## La-substituted wurtzite Al₀.₆₇Sc₀.₃₃N (2.08% cation-site substitution), fully relaxed Al₃₁Sc₁₆LaN₄₈ supercell, one special quasi-random structure
r2SCAN+rVV10 results
Q_Bader(Al), mean: 2.49 e
Q_Bader(Sc), mean: 1.88 e
Q_Bader(La), mean: 1.77 e
Q_Bader(N), mean: -2.27 e

## Li and Ta co-doped wurtzite AlN (12.5% and 12.5% of cation sites, respectively), fully relaxed Al₃₆Li₆Ta₆N₄₈ supercell, one special quasi-random structure
r2SCAN+rVV10 results
Q_Bader(Al), mean: 2.50 e
Q_Bader(Ta), mean: 2.53 e
Q_Bader(Li), mean: 0.87 e
Q_Bader(N), mean: -2.30 e

## Hf₀.₅Zr₀.₅O₂ + 6.25 at.% Al (cation basis), orthorhombic Pbca, antipolar, with 1.56% of O sites empty to balance the dopant charge, +3% biaxial strain relative to the polar phase's (001) plane, lowest-energy orientation for this phase, one Hf₁₅Zr₁₅Al₂O₆₃ SQS cell
r2SCAN+rVV10 results
Q_Bader(Al), mean: 2.58 e
Q_Bader(Hf), mean: 2.73 e
Q_Bader(Zr), mean: 2.68 e
Q_Bader(O), mean: -1.37 e

## h-BN-like Al₀.₇₅Sc₀.₂₅N with 12.5% Ti and 4.17% compensating vacancies on the cation sublattice, constrained to be planar, fully relaxed Al₂₈Sc₁₂Ti₆N₄₈ supercell, one special quasi-random structure
r2SCAN+rVV10 results
Q_Bader(Al), mean: 2.51 e
Q_Bader(Ti), mean: 2.06 e
Q_Bader(Sc), mean: 1.88 e
Q_Bader(N), mean: -2.19 e

## polar orthorhombic (Pca21) HfO₂ with Al on 12.5% of the cation sites and compensating vacancies on 3.12% of the O sites, (001) film, in-plane biaxial strain +2%, a single quasi-random Hf₂₈Al₄O₆₂ configuration
r2SCAN+rVV10 results
remark: a more distorted form of the stress-free polar phase is lower
Q_Bader(Al), mean: 2.58 e
Q_Bader(Hf), mean: 2.73 e
Q_Bader(O), mean: -1.40 e

## layered hexagonal (held flat) Al0.75Sc0.25N with In on 8.33% of the cation sites, stress-free, one quasi-random Al32Sc12In4N48 cell
r2SCAN+rVV10 results
Q_Bader(Al), mean: 2.51 e
Q_Bader(In), mean: 1.62 e
Q_Bader(Sc), mean: 1.89 e
Q_Bader(N), mean: -2.28 e

## layered hexagonal phase of AlN with an yttrium cation fraction of 41.7%, constrained to stay flat, fully relaxed Al₂₈Y₂₀N₄₈ supercell, one special quasi-random structure
r2SCAN+rVV10 results
Q_Bader(Al), mean: 2.48 e
Q_Bader(Y), mean: 1.97 e
Q_Bader(N), mean: -2.27 e

## zinc blende AlN co-doped with 8.33% Zn and 8.33% Zr on the cation sites, fully relaxed Al₄₀Zn₄Zr₄N₄₈ supercell, one special quasi-random structure
r2SCAN+rVV10 results
Q_Bader(Al), mean: 2.49 e
Q_Bader(Zr), mean: 2.26 e
Q_Bader(Zn), mean: 1.06 e
Q_Bader(N), mean: -2.35 e

## wurtzite AlN with Mg on 4.17% of the cation sites and Zr on 4.17% of the cation sites, stress-free, one quasi-random Al44Mg2Zr2N48 cell
r2SCAN+rVV10 results
Q_Bader(Al), mean: 2.50 e
Q_Bader(Mg), mean: 1.69 e
Q_Bader(Zr), mean: 2.31 e
Q_Bader(N), mean: -2.46 e

## layered hexagonal phase of AlN with an ytterbium cation fraction of 25%, constrained to stay flat, fully relaxed Al₃₆Yb₁₂N₄₈ supercell, one special quasi-random structure
r2SCAN+rVV10 results
Q_Bader(Al), mean: 2.50 e
Q_Bader(Yb), mean: 1.91 e
Q_Bader(N), mean: -2.35 e

## Si/C co-substituted wurtzite Al₀.₆₇Sc₀.₃₃N (8.33% of cation sites Si, 8.33% of anion sites C), fully relaxed Al₂₈Sc₁₆Si₄C₄N₄₄ supercell, one special quasi-random structure
r2SCAN+rVV10 results
Q_Bader(Al), mean: 2.49 e
Q_Bader(Sc), mean: 1.88 e
Q_Bader(Si), mean: 3.03 e
Q_Bader(N), mean: -2.29 e
Q_Bader(C), mean: -2.79 e

## wurtzite Al₀.₈₃Sc₀.₁₇N doped with O (12.5% of anion sites), charge-compensated by cation vacancies (4.17% of cation sites), fully relaxed Al₃₈Sc₈N₄₂O₆ supercell, one special quasi-random structure
r2SCAN+rVV10 results
Q_Bader(Al), mean: 2.50 e
Q_Bader(Sc), mean: 1.91 e
Q_Bader(N), mean: -2.39 e
Q_Bader(O), mean: -1.68 e

## Al/Ta co-doped tetragonal ZrO₂ (P42/nmc) with 6.25% Al and 6.25% Ta on the cation sites, +2% biaxial strain relative to the polar phase's (001) plane, lowest-energy orientation for this phase, one Zr₂₈Al₂Ta₂O₆₄ SQS cell
r2SCAN+rVV10 results
remark: the tetragonal cell is distorted, and is tetragonal only on average
Q_Bader(Al), mean: 2.59 e
Q_Bader(Zr), mean: 2.69 e
Q_Bader(Ta), mean: 3.03 e
Q_Bader(O), mean: -1.35 e

## B3 (zinc blende) Al₀.₇₅Sc₀.₂₅N containing 6.25 at.% substitutional Ca (cation-site basis) and 2.08% compensating V_N (N-site basis), fully relaxed Al₃₃Sc₁₂Ca₃N₄₇ supercell, one special quasi-random structure
r2SCAN+rVV10 results
Q_Bader(Al), mean: 2.48 e
Q_Bader(Sc), mean: 1.85 e
Q_Bader(Ca), mean: 1.40 e
Q_Bader(N), mean: -2.30 e

## B3 (zinc blende) Al₀.₆₇Sc₀.₃₃N containing 6.25 at.% substitutional Zn (cation-site basis) and 2.08% compensating V_N (N-site basis), fully relaxed Al₂₉Sc₁₆Zn₃N₄₇ supercell, one special quasi-random structure
r2SCAN+rVV10 results
Q_Bader(Al), mean: 2.48 e
Q_Bader(Sc), mean: 1.85 e
Q_Bader(Zn), mean: 0.92 e
Q_Bader(N), mean: -2.22 e

## layered hexagonal AlN co-doped with 6.25 cat% Zn and 2.08 cat% W, held flat, fully relaxed Al₄₄Zn₃WN₄₈ supercell, one special quasi-random structure
r2SCAN+rVV10 results
Q_Bader(Al), mean: 2.53 e
Q_Bader(Zn), mean: 1.16 e
Q_Bader(W), mean: 2.57 e
Q_Bader(N), mean: -2.44 e